rhombohedral Rb4HgSb2 (R-3m) by PET-OMAD-S+D3(BJ) (machine-learned potential) → cell volume per atom 44.3 Å3/atom
hexagonal AuSe2 (P63/mmc) by BLYP → cell volume per atom 27.2 Å3/atom
tetragonal MnFe2Ni (I4/mmm) by PBEsol (remark: doubtful) → lowest ω_opt(Γ) (< 0 if imaginary) 198.0 cm-1
monoclinic BaSrGe4As4 (P2/m) by rVV10 (remark: without LO-TO splitting) → highest optical phonon frequency at Γ 202 cm-1
tetragonal Zr2Ti2GeSi (P4mm), -1% biaxial strain parallel to (001) by r2SCAN → strain perpendicular to the (001) plane 0.559 %
tetragonal Ti4Ga3Hg (I4/mmm) by PBEsol → bulk modulus K 129 GPa
monoclinic BiSbV2O8 (P2), +1.5% biaxial strain parallel to (100) by PBEsol (remark: without LO-TO splitting) → highest optical phonon frequency at Γ 882 cm-1
Ga3Al2P3Sb2 (Imm2) by HSE06 → a-axis length 4.054 Å, b lattice parameter 20.36 Å, lattice parameter c 5.702 Å, ρ 4.232 g/cm³, avg. NN distance r_NN 2.420 Å, average distance from Ga to its 4 nearest neighbors 2.502 Å
tetragonal Ti2TaWN4 (I4/mmm) by MACE-MPA-0 (machine-learned potential) → bulk modulus K 295 GPa
trigonal ScGeIO6 (P312) by HISS → conduction-band effective mass 0.68 m_0
trigonal SrCa2O3 (P-3m1), under 3 GPa pressure by r²SCAN+rVV10 → calculated energy band gap 3.88 eV
TiPtAuZn (I-4m2) by r2SCAN → ρ 13.47 g/cm³, avg. NN distance r_NN 2.725 Å, a-axis length 4.452 Å, lattice parameter c 6.288 Å, ⟨d⟩ from the Au site to its 12 NNs 2.865 Å
Ni2Ga2Sn (P-3m1), -1.5% biaxial strain in the (0001) plane by HSE03 → cell volume per atom 14.9 Å3/atom
rhombohedral Y2RuTe (R-3m) by LDA (remark: doubtful: it includes the strain energy of another functional's geometry) → enthalpy of formation -0.62 eV/atom
cubic Sr6ZrO8 (Fm-3m) by PBEsol → Hill-averaged shear modulus G_H 58.39 GPa, E_Hill 144.8 GPa, elastic stiffness constant C11 175.3 GPa, elastic stiffness constant C12 51.81 GPa, elastic stiffness constant C44 56.26 GPa
tetragonal MgZnS2 (P-4m2), -1% biaxial strain parallel to (001) by HSE06 → calculated minimum direct band gap 3.729 eV